Calculated properties

r²SCAN predicts that B1 C7 K1 (P6/mmm, No. 191) has an average volume per atom of 13.2 Å³ per atom.
r²SCAN gives Sc3Ru2Si3 (Cmcm) a mean formation energy of a set of vacancies of 2.66 eV.
r²SCAN gives Cd1 O8 Sr7 (Fm-3m, No. 225) a ρ of 5.33 g/cm^3 and a cohesive energy (E_coh) of 5.02 eV/atom.
r2SCAN, for its lowest face predicts that rock-salt HfC (Fm-3m, No. 225) has a surface energy of 1.86 J/m² and a work function of 4.16 eV. Experimentally, it has a work function of 3.47 eV (298 K).
r²SCAN predicts that Cu1 S8 Ta1 W3 (P6_3/mmc, No. 194) has an elastic shear modulus of 40 GPa and a Young modulus of 104 GPa.
band alignment (HSE06, as a correction to r2SCAN) gives the (010) facet of Ge1 Mg1 O6 Y2 (P2_1/c, No. 14) (against: GaAs) a HSE06 CBO vs. GaAs of 2.93 eV, an Ev(GaAs) − Ev at the HSE06 level of 2.48 eV and a HSE06 limiting barrier height from GaAs at the most stable surface of 2.48 eV.
r²SCAN predicts that Hf1 N2 V1 (I4_1/amd, No. 141) has a magnetic moment per atom of 0.00 μ_B/atom.
r²SCAN predicts that Be3 Cu2 Pd1 (P-3m1, No. 164) has an E_form of -0.25 eV/atom.
HSE06 predicts that KNa2Sb (Fm-3m) has a calculated energy band gap of 1.50 eV. In the lab, it shows a band gap of 1.0 eV (cubic, p-type photocathode).
r²SCAN gives the (130) facet of Cu4 Mg1 Sc5 (P4/m, No. 83) a surface energy per unit area of 1.48 J/m².
SCAN predicts that Os1 P4 Si2 (Pc, No. 7) has a ρ of 5.44 g/cm^3.
BEEF-vdW, on RPBE's structures predicts that the (001) surface of Hf4N5 (I4/m) has an E_ads(H) from BEEF-vdW of 0.07 eV, a ΔE_OH* (BEEF-vdW) of -1.44 eV and a ΔΔE_ads(H − OH) from DFT with BEEF-vdW of 1.51 eV.
r²SCAN predicts that N1 Pt2 Re2 (P6_3/mmc, No. 194) has an average volume per atom of 13.0 Å³ per atom.
r²SCAN gives Hf1 Ir1 Sc2 (Cmcm, No. 63) a ρ of 9.14 g/cm^3, a decomposition energy (negative if stable) of 109 meV/atom, a cohesive energy (E_coh) of 5.97 eV/atom and a DOS(EF) of 0.79 per eV per atom.
r²SCAN predicts that Cu1 Sb1 Sc1 (F-43m, No. 216) has an E_form of -0.57 eV/atom.
r²SCAN predicts that K4WO5 (I4) has an E_form of -2.11 eV/atom.
r²SCAN gives the (21-30) facet of Al1 Ni2 Si1 (P6_3/mmc, No. 194) (without spin polarization) a surface energy per unit area of 2.10 J/m².
r²SCAN gives the (105) surface of MnCo2 (I4/mmm) a work function Φ of 4.23 eV.
r²SCAN gives Ni1 O2 Sr1 (Pnma, No. 62) (without spin polarization) a calculated minimum vertical gap between the valence and conduction bands of 1.58 eV.
r²SCAN gives the (111) facet of B2 AuZn (Pm-3m, No. 221) a surface energy per unit area of 0.95 J/m².
HSE06 predicts that Pd1 S8 W4 (P6_3mc, No. 186) has a calculated minimum vertical gap between the valence and conduction bands of 1.70 eV and a calculated SOC-corrected band gap of 1.04 eV.
r2SCAN+rVV10 gives Cd8 Hg2 Li1 Mo1 S12 (P1, No. 1) (remark: the magnetic order is undecided) a maximum local moment m_max of 1.72 μB, a spontaneous magnetization of 0.06 T and an energy of the lowest non-ferromagnetic order relative to the ferromagnetic state of 0.0 meV per magnetic atom.
r2SCAN+rVV10 predicts that In2 P4 S12 Zn1 (P2, No. 3) has an elastic shear modulus of 18 GPa and a Young modulus of 44 GPa.
r2SCAN+rVV10 gives the (001) surface of Cs2Cd3S4 (Ibam) (remark: may be polar) a surface energy per unit area of 1.00 J/m².
PBEsol gives Rh1 Sb3 Y3 (P3m1, No. 156) an elastic shear modulus of 37 GPa and a Young modulus of 96 GPa.
r²SCAN gives B3 Li1 Ta1 (R-3m, No. 166) an E_form of -0.57 eV/atom.
r2SCAN+rVV10 gives Ge2 V1 (P6_222, No. 180) a bulk modulus K of 149 GPa.
DD-RSH-CAM with spin-orbit coupling predicts that Ag3Sn5P6 (I-43m) has a calculated DD-RSH-CAM minimum direct gap minus fundamental gap of 0.03 eV.
RPBE gives the (001) surface of Pb3Er8Bi5Te24 (Cm) a ΔE_CO* (RPBE) of -0.01 eV, a ΔE_COOH* (RPBE) of 0.11 eV and a difference in adsorption energies ΔΔE_ads(CO − COOH) at the RPBE level of -0.12 eV.
r2SCAN, from the Fermi surface gives Al9 Ba2 (R-3c, No. 167) a ⟨ħω_p⟩ of 3.62 eV.
r²SCAN predicts that the (01-18) facet of Mg3 O4 Zn1 (R-3m, No. 166) has a valence band maximum below the vacuum level of 5.14 eV.
r2SCAN+rVV10 predicts that Al1 Hf4 N2 (Cmcm, No. 63) has an E_form of -1.28 eV/atom.